Simulation summary

r2SCAN+rVV10 predicts that H2O2 adsorbed on fluorinated bixbyite In2O3(111), with 3.4 bridging F per nm² (coverage 0.56 per nm², intact) has a shortest bond from adsorbate O to surface In of 2.26 Å, a shortest hydrogen bond (O-H···F, from the adsorbate's H to the acceptor) of 1.58 Å, a largest change in O-H bond length on adsorption of 0.034 Å and a largest change in O-O bond length on adsorption of 0.006 Å.